formula, space group, case, functional, surface energy [J/m2]
ZnVO₃(001) slab, "Pnma, #62", 10.1 Å thick film, SevenNet-0 (machine-learned potential), 0.80